An ordered monolayer of the alcohol C10H5F17O (R-OH → RO* + H*, R = 1H,1H,2H,2H-perfluorodecyl, H* on a surface anion) on bare anatase TiO2(101) was studied in r2SCAN+rVV10 on rev-vdW-DF2 geometries (remark: not checked against measurements; a small difference, which magnifies errors; at one density or more, protons moved, so the layer isn't quite the equation's product), where its reaction energy per added molecule (on going from 2.07 to 2.58 per nm², negative if favourable) equals -2.4 eV and its reaction energy per added molecule (on going from 2.58 to 3.45 per nm², negative if favourable) equals -1.6 eV.